First-principles data

Compound	Space group	Case	Functional	Result
SnZrS2Se2	P3m1	In_{Sn}, substituted fraction x = 1/4	AM05	computed energy gap between occupied and unoccupied states 0.000 eV
hexagonal-diamond Ge	-	O_{i} (q = 0), 36-site supercell	PBEsol	computed energy gap between occupied and unoccupied states 0.000 eV
Al2Ga3NP4	R3m	S_{P} (site 3 of 4), S doping level: 6.25%	HSE03	computed energy gap between occupied and unoccupied states 0.000 eV
In3As2Sb	P1	Zn_{In} (site 4 of 6), substituted fraction x = 1/12	revTPSS	computed energy gap between occupied and unoccupied states 0.000 eV
C	R-3m	O_{C} (site 2 of 2), substituted fraction x = 1/64	rVV10	computed energy gap between occupied and unoccupied states 0.123 eV
PdCuNa4F8	P-1	Va_{F} (q = 0) (site 3 of 4), 28-site supercell	HSE06	computed energy gap between occupied and unoccupied states 2.509 eV; total magnetization of the cell 3 Bohr magnetons; maximum local spin moment 0.815 Bohr magnetons
SiSn	P-6m2	Pb substituting for Sn, 12.5% Pb	r2SCAN	computed energy gap between occupied and unoccupied states 0.050 eV
AlGaAsSb	Pmm2	-	PBEsol	computed energy gap between occupied and unoccupied states 0.063 eV